Calculated properties

SrAu$_{4}$In in No. 216
functional: DFT (r2SCAN)
interband ε2 (3 eV): 8.1
interband ε2 (5 eV): 4.3

Y4NiGa12 in Im-3m
functional: DFT (r2SCAN)
interband ε2 (3 eV): 16
interband ε2 (5 eV): 7.5

LaRh$_{2}$SnP in No. 129
functional: DFT (r2SCAN)
interband ε2 (3 eV): 11
interband ε2 (5 eV): 9.6

HfTe in No. 187
functional: DFT (r2SCAN)
interband ε2 (3 eV): 14
interband ε2 (5 eV): 14